Task: estimate the scalar-relativistic ωB97M-V result for the isolated neutral Fe–Os diatomic system (vs. Ecm, classical scattering on the repulsive part of V(r), lowest state found) (remark: not checked against measurements).
Answer: momentum-transfer cross section (at 100 eV) 3.93 Å², momentum-transfer cross section (at 300 eV) 2.63 Å², momentum-transfer cross section (at 1000 eV) 1.55 Å² and momentum-transfer cross section (at 3000 eV) 0.869 Å²